DFT results

Task: estimate the r²SCAN result for CuAl5O9 in P321 (remark: the magnetic order is undecided).
Answer: magnetic moment 0.13 μB per atom

Q: What does r2SCAN+U+rVV10 give for orthorhombic Cu₂O₃ in Fdd2?
A: The E_form is -0.49 eV atom⁻¹.

Task: estimate the r²SCAN result for tetragonal ZrScC in P4/nmm (remark: the magnetic order is undecided).
Answer: magnetic moment 0.19 μB per atom

Task: estimate the r2SCAN+rVV10 result for the (0001) surface of (COS)(CO2)7 in R3.
Answer: surface formation energy 0.09 J/m²

Q: What does r²SCAN give for tetragonal Hf₅Ca₃O₃N₅ in P4/mmm?
A: The elastic shear modulus is 126 GPa and the elastic modulus is 310 GPa.

Q: What does r²SCAN give for GaSnSbO6 in Pnc2?
A: The bulk modulus B0 is 211 GPa.

Task: estimate the the study of doping limits (r2SCAN+rVV10, against HSE06's band edges) result for Sr7PbO8 in Fm-3m.
Answer: VBM-referenced Fermi energy at the hole-doping limit 0.38 eV and n-type pinning energy below the CBM 1.65 eV

Task: estimate the r²SCAN result for the (11-21) surface of hexagonal Ni₄ScSi in P6₃/mmc (spin polarization neglected).
Answer: surface formation energy 2.06 J/m²

Q: What does r²SCAN give for RbRuF4 in Amm2?
A: The E_form is -2.29 eV atom⁻¹.

Task: estimate the r²SCAN result for triclinic ScIn₇Ge₇O₂₈C in P1.
Answer: E_form -1.88 eV atom⁻¹

Task: estimate the HSE06 result for orthorhombic HfLu₂CaSe₆ in Cmcm.
Answer: calculated Eg^dir 2.40 eV and calculated E_gap with SO coupling 1.84 eV

Task: estimate the r²SCAN result for monoclinic Ta₂La₂O₇Cl₂ in C2/m.
Answer: V/N 15.1 Å^3/atom